First-principles data

## Mg3N2 [R-3c]
r2SCAN meta-GGA results
atomic volume: 12.0 Å³ per atom

## CaCoNi2Ga4 [R-3m]
DFT (PBEsol) results
atomic volume: 15.3 Å³ per atom